Task: estimate the r²SCAN result for Heusler SnZrPd2.
Answer: mean Bader basin volume (Pd) 19.3 Å³, mean Bader basin volume (Zr) 13.7 Å³ and mean Bader basin volume (Sn) 19.3 Å³

Task: estimate the r2SCAN+U result for TiSn2V3(PO4)6 (P1).
Answer: mean Bader basin volume (Ti) 6.8 Å³, mean Bader basin volume (Sn) 24.7 Å³, mean Bader basin volume (V) 7.6 Å³, mean Bader basin volume (P) 2.8 Å³ and mean Bader basin volume (O) 15.5 Å³

Q: What does r2SCAN+rVV10 give for Tb6Cs2N2Te7 (C2/m)?
A: The mean Bader basin volume (Cs) is 39.8 Å³, the mean Bader basin volume (Tb) is 17.7 Å³, the mean Bader basin volume (N) is 16.1 Å³ and the mean Bader basin volume (Te) is 48.2 Å³.

Task: estimate the r²SCAN result for Li6Pt2Cu (R-3m).
Answer: mean Bader basin volume (Li) 3.4 Å³, mean Bader basin volume (Pt) 36.7 Å³ and mean Bader basin volume (Cu) 25.5 Å³

Q: What does r²SCAN give for Mg5MoRh6 (Immm)?
A: The mean Bader basin volume (Mg) is 5.1 Å³, the mean Bader basin volume (Mo) is 13.8 Å³ and the mean Bader basin volume (Rh) is 22.9 Å³.

Task: estimate the r2SCAN+rVV10 result for C7H6BrN3O (P-1).
Answer: mean Bader basin volume (C) 8.3 Å³, mean Bader basin volume (H) 6.0 Å³, mean Bader basin volume (O) 17.3 Å³, mean Bader basin volume (N) 13.2 Å³ and mean Bader basin volume (Br) 35.8 Å³

Q: What does r²SCAN give for Bi2Pd9Hf (P4/mmm)?
A: The mean Bader basin volume (Hf) is 12.4 Å³, the mean Bader basin volume (Pd) is 16.8 Å³ and the mean Bader basin volume (Bi) is 19.1 Å³.

Task: estimate the r²SCAN result for MnCe2RaS5 (I4/mcm).
Answer: mean Bader basin volume (Ra) 29.5 Å³, mean Bader basin volume (Ce) 19.8 Å³, mean Bader basin volume (Mn) 13.1 Å³ and mean Bader basin volume (S) 27.8 Å³

Task: estimate the r²SCAN result for ScCuSi (P-62m).
Answer: mean Bader basin volume (Sc) 10.8 Å³, mean Bader basin volume (Cu) 14.8 Å³ and mean Bader basin volume (Si) 20.7 Å³

Task: estimate the r²SCAN result for magnetoplumbite-type Al12CaO19.
Answer: mean Bader basin volume (Ca) 12.4 Å³, mean Bader basin volume (Al) 3.2 Å³ and mean Bader basin volume (O) 12.7 Å³

Task: estimate the r2SCAN+U result for InV2O5 (Cmcm).
Answer: mean Bader basin volume (In) 12.7 Å³, mean Bader basin volume (V) 7.7 Å³ and mean Bader basin volume (O) 13.7 Å³

Q: What does r²SCAN give for Ga3RuCa2 (P6_3/mmc)?
A: The mean Bader basin volume (Ca) is 13.8 Å³, the mean Bader basin volume (Ru) is 24.3 Å³ and the mean Bader basin volume (Ga) is 21.0 Å³.

Q: What does r²SCAN give for Pt9RhNb2 (P4/mmm)?
A: The mean Bader basin volume (Nb) is 11.5 Å³, the mean Bader basin volume (Rh) is 14.2 Å³ and the mean Bader basin volume (Pt) is 16.4 Å³.

Task: estimate the r²SCAN result for Tl2SnO3 (Pnma).
Answer: mean Bader basin volume (Tl) 26.7 Å³, mean Bader basin volume (Sn) 10.6 Å³ and mean Bader basin volume (O) 13.7 Å³

Q: What does r²SCAN give for Ga5Ag2Ba (Immm)?
A: The mean Bader basin volume (Ba) is 26.4 Å³, the mean Bader basin volume (Ag) is 22.0 Å³ and the mean Bader basin volume (Ga) is 19.6 Å³.

Q: What does r²SCAN give for IrTl2Na2O6 (C2/m)?
A: The mean Bader basin volume (Na) is 8.7 Å³, the mean Bader basin volume (Tl) is 18.1 Å³, the mean Bader basin volume (Ir) is 11.8 Å³ and the mean Bader basin volume (O) is 14.9 Å³.

Q: What does r²SCAN give for Ba3Ir2H12 (P-3m1)?
A: The mean Bader basin volume (Ba) is 26.9 Å³, the mean Bader basin volume (Ir) is 20.3 Å³ and the mean Bader basin volume (H) is 9.2 Å³.

Task: estimate the r²SCAN result for Co12GdB6 (R-3m).
Answer: mean Bader basin volume (Gd) 16.1 Å³, mean Bader basin volume (Co) 10.3 Å³ and mean Bader basin volume (B) 7.8 Å³

Task: estimate the r²SCAN result for InBaGe (P6_3/mmc).
Answer: mean Bader basin volume (Ba) 29.9 Å³, mean Bader basin volume (In) 31.0 Å³ and mean Bader basin volume (Ge) 33.7 Å³

Task: estimate the r2SCAN+rVV10 result for LaCa2LiTe4 (P2/m).
Answer: mean Bader basin volume (Li) 4.6 Å³, mean Bader basin volume (Ca) 14.8 Å³, mean Bader basin volume (La) 23.2 Å³ and mean Bader basin volume (Te) 49.6 Å³

Task: estimate the r2SCAN+rVV10 result for C19H13N (C2/c).
Answer: mean Bader basin volume (C) 10.7 Å³, mean Bader basin volume (H) 6.3 Å³ and mean Bader basin volume (N) 16.2 Å³

Q: What does r²SCAN give for PtLa2NaO6 (P2_1/c)?
A: The mean Bader basin volume (Na) is 7.0 Å³, the mean Bader basin volume (La) is 18.2 Å³, the mean Bader basin volume (Pt) is 11.5 Å³ and the mean Bader basin volume (O) is 13.2 Å³.

Q: What does r²SCAN give for Ga2TiO5 (P21)?
A: The mean Bader basin volume (Ga) is 7.3 Å³, the mean Bader basin volume (Ti) is 7.1 Å³ and the mean Bader basin volume (O) is 13.3 Å³.

Task: estimate the r2SCAN+U result for MnBe2BaCl8 (R-3).
Answer: mean Bader basin volume (Ba) 27.8 Å³, mean Bader basin volume (Be) 1.8 Å³, mean Bader basin volume (Mn) 11.5 Å³ and mean Bader basin volume (Cl) 28.1 Å³